DFT results

When the third TS in the aqueous-phase Ge-O bond cleavage of Ge(OGeH3)2(OH)-OGeH3 (a cluster model of GeO2) by H2O2 without breaking its O-O bond (3 further explicit waters, etchant at 1 mol/L, associative path; at this point: Ge-O breaks) is calculated with B3LYP-D4/C-PCM, the r(Ge–O_leaving) is 3.468 Å and the imaginary frequency (absolute value) is 35 cm⁻¹.

When the second transition state in the aqueous cleavage of the Ge-O bond of Ge(OH)3-OSiH3 (a cluster model of SiGe's oxide) by acid hydrolysis with H3O⁺ (6 further explicit waters, etchant at 1 mol/L, associative path; at this point: 2 H transfers) is calculated with B3LYP-D4/C-PCM, the r(Ge–O_leaving) is 1.937 Å and the imaginary frequency (absolute value) is 618 cm⁻¹.